Simulation summary

- polar orthorhombic (Pca21) Hf0.5Zr0.5O2 with Y on 12.5% of the cation sites, Ge on 6.25% of the cation sites and compensating vacancies on 3.12% of the O sites, stress-free, one quasi-random Hf13Zr13Y4Ge2O62 cell, single domain, axis 1 the long one and 3 along the polarization as counted from fluorite: PBEsol (remark: not checked against measurements; functionals disagree widely) piezoelectric constant e33 -1.19 C/m²